Simulation summary

Compound; Theory; Hirshfeld atomic charge q(Pt) in the product [e]
gas-phase oxidative addition of HF to PtCl2(CO)2 to form PtHCl2F(CO)2; ωB97X-D3(BJ); 0.50